Crystal, Space group, Theory, Formation energy [eV per atom]
Li2In2SiS6, Cc, MS2, -0.9